First-principles data

At the DFT-r2SCAN level, Sc2NSe [No. 166] shows a spectral extent of optical hyperbolicity of 0.17 eV and an interband ε_2 averaged over 800–2500 nm of 3.7.
According to DFT-r2SCAN, CaTiIr2Ga [No. 119] has a compression modulus of 136 GPa.